Computed values

Q: What does r2SCAN give for Y₃Ru₃Zn₈ in No. 12?
A: The density of states within about 0.4 eV of the Fermi energy is 0.566 states/eV per atom.

Q: What does r2SCAN give for a neutral vacant silicon site in Zr₃TaSi₂ in No. 42 (36 atoms per supercell)?
A: The density of states within about 0.4 eV of the Fermi energy is 0.500 states/eV per atom.

Q: What does LDA give for neutral interstitial hydrogen in Y₄InSe₃ in No. 139 (32 atoms per supercell)?
A: The density of states within about 0.4 eV of the Fermi energy is 0.318 states/eV per atom.

Task: estimate the PBEsol result for a neutral vacant oxygen site (site 4 of 4) in WTiO₄ in No. 4 (24 atoms per supercell).
Answer: density of states within about 0.4 eV of the Fermi energy 0.388 states/eV per atom

Task: estimate the r2SCAN+SOC result for Sc₉Bi₃C₂N in No. 164.
Answer: density of states within about 0.4 eV of the Fermi energy 0.706 states/eV per atom and formation energy referenced to the Pm3̄m phases of Sc₃BiN and Sc₃BiC -0.524 meV atom⁻¹

Q: What does r2SCAN+SOC give for substitutional bismuth on the tin site in Hf₄NiSn in No. 124 (sublattice concentration 1/4)?
A: The density of states within about 0.4 eV of the Fermi energy is 0.947 states/eV per atom.

Q: What does r2SCAN give for Fe5Al8 in I-43m?
A: The density of states within about 0.4 eV of the Fermi energy is 0.349 states/eV per atom, the spin polarization around the Fermi energy is -35.51 % and the maximum local spin moment is 2.186 Bohr magnetons.

Q: What does HSE06 give for a neutral vacant copper site in CuO in No. 87 (32 atoms per supercell)?
A: The density of states within about 0.4 eV of the Fermi energy is 0.346 states/eV per atom.

Task: estimate the PBEsol result for neutral interstitial yttrium in Y₂PTe in No. 166 (28 atoms per supercell).
Answer: density of states within about 0.4 eV of the Fermi energy 0.405 states/eV per atom

Q: What does r2SCAN give for substitutional iridium on the palladium site (site 1 of 3) in Pd₄Ni₂Ge₂Si in No. 38 (sublattice concentration 1/16)?
A: The density of states within about 0.4 eV of the Fermi energy is 0.300 states/eV per atom.

Task: estimate the HSE06 result for a neutral Ga-on-Al antisite in EuGa2Al2 in I4/mmm (25-atom cell).
Answer: density of states within about 0.4 eV of the Fermi energy 0.266 states/eV per atom, spin polarization around the Fermi energy 14.33 %, total spin moment ms of the cell 35.3 Bohr magnetons and maximum local spin moment 6.970 Bohr magnetons

Q: What does r2SCAN+D3(BJ) give for NbSe₃ in No. 11?
A: The density of states within about 0.4 eV of the Fermi energy is 0.308 states/eV per atom.

Task: estimate the HSE06 result for a neutral vacant nickel site (site 2 of 3) in TaNi₇ in No. 187 (24 atoms per supercell).
Answer: density of states within about 0.4 eV of the Fermi energy 0.671 states/eV per atom

Q: What does LDA give for Na₃AuIn₂ in No. 227?
A: The density of states within about 0.4 eV of the Fermi energy is 0.340 states/eV per atom.

Q: What does r2SCAN give for Co₂PtPdSi₂ in No. 99?
A: The density of states within about 0.4 eV of the Fermi energy is 0.785 states/eV per atom.

Q: What does r2SCAN+rVV10 give for ordered CrW₀.₅Mo₀.₅C₂ in No. 25?
A: The density of states within about 0.4 eV of the Fermi energy is 0.270 states/eV per atom.